First-principles data

## Ni1 P2 U1 [P4/nmm]
r2SCAN results
magnetization M: 0.42 μB/atom